formula & case & theory & remark & bond dissociation energy (BDE) at 0 K [eV] \\
\hline
gas-phase dissociation ZnMe(O2CH) → Zn(O2CH) + CH3 & - & PBE0-D3(BJ)//ωB97X-D3(BJ) & not checked against measurements & 3.03 \\
removal of one hydrogen atom from a free CH2FCH=CH2 molecule to leave CH2FCHCH & parent molecule: 3-fluoropropene & B2GP-PLYP-D3(BJ)//ωB97X-D3(BJ) & not checked against measurements & 4.69 \\
reaction AgCl(N2)(g) → AgCl(g) + N2(g) & - & CCSD(T)//ωB97X-D3(BJ) & not checked against measurements & 0.55 \\
gas-phase dissociation RuCpH(CO) → RuCp(CO) + H & - & PBE0-D3(BJ)//ωB97X-D3(BJ) & not checked against measurements & 2.89 \\
gas-phase bond fission of SiH3O yielding SiH3 + O & parent molecule: siloxy radical & B2GP-PLYP-D3(BJ)//ωB97X-D3(BJ) & not checked against measurements & 4.49 \\
gas-phase dissociation W(OMe)4 → W(OMe)3 + OCH3 & - & B2GP-PLYP-D3(BJ)//ωB97X-D3(BJ) & not checked against measurements & 4.24 \\
gas-phase bond fission of CoF(CO)2 yielding Co(CO)2 + F & - & B2GP-PLYP-D3(BJ)//ωB97X-D3(BJ) & not checked against measurements; the double hybrid and the other functionals disagree; spin-contaminated & 3.55 \\
the gas-phase dissociation PH2(OEt) → PH(OEt) + H & - & CCSD(T)//ωB97X-D3(BJ) & not checked against measurements & 3.31 \\
gas-phase dissociation SiCl2(NHtBu) → SiCl(NHtBu) + Cl & - & r2SCAN-D4//ωB97X-D3(BJ) & not checked against measurements & 2.97 \\
gas-phase bond fission of FeF(CO)3 yielding Fe(CO)3 + F & - & r2SCAN-D4//ωB97X-D3(BJ) & not checked against measurements; a ground state's spin is unsure & 4.19 \\
reaction CoH(CO)2(g) → CoH(CO)(g) + CO(g) & - & PBE0-D3(BJ)//ωB97X-D3(BJ) & not checked against measurements & 0.99 \\
the gas-phase dissociation isoprene → CH2CHCCH2 + CH3 & parent molecule: 2-methyl-1,3-butadiene & B2GP-PLYP-D3(BJ)//ωB97X-D3(BJ) & not checked against measurements & 3.81 \\
the gas-phase dissociation GaF3(NCMe) → GaF2(NCMe) + F & NCMe: acetonitrile & B2GP-PLYP-D3(BJ)//ωB97X-D3(BJ) & not checked against measurements & 5.67 \\
gas-phase dissociation ZnMe(NEtMe) → Zn(NEtMe) + CH3 & - & ωB97M-V//ωB97X-D3(BJ) & not checked against measurements & 3.30 \\
gas-phase dissociation Ga(tBu) → Ga + tBu & - & B2GP-PLYP-D3(BJ)//ωB97X-D3(BJ) & not checked against measurements & 2.20 \\
the gas-phase dissociation CuMe2 → CuMe + CH3 & - & CCSD(T)//ωB97X-D3(BJ) & not checked against measurements & 1.10 \\